First-principles data

Compound & System & Functional & Result \\
\hline
cubic rocksalt (B1) GaN with lithium and phosphorus substituting 8.33% and 8.33% of the cations, respectively & stress-free, one quasi-random Ga40Li4P4N48 cell & r2SCAN+rVV10 & effective coordination number of Ga 5.3; mean bond length of Ga 2.073 Å; effective coordination number of P 4.6; mean bond length of P 1.743 Å; effective coordination number of Li 5.1; mean bond length of Li 2.176 Å \\
cubic rocksalt (B1) GaN with calcium and germanium substituting 25% and 25% of the cations, respectively & stress-free, one quasi-random Ga24Ca12Ge12N48 cell & r2SCAN+rVV10 & effective coordination number of Ga 4.2; mean bond length of Ga 2.030 Å; effective coordination number of Ge 4.5; mean bond length of Ge 1.972 Å; effective coordination number of Ca 5.7; mean bond length of Ca 2.401 Å \\
polar orthorhombic (Pca21) ZrO2 with Ga on 6.25% of the cation sites and compensating vacancies on 1.56% of the O sites & clamped to the polar phase's (001) plane at -3% biaxial strain, in its own lowest orientation, one quasi-random Zr30Ga2O63 cell & r2SCAN+rVV10 & effective coordination number of Ga 5.1; mean bond length of Ga 1.962 Å; effective coordination number of Zr 6.6; mean bond length of Zr 2.131 Å; effective coordination number of O 3.3; mean bond length of O 2.120 Å \\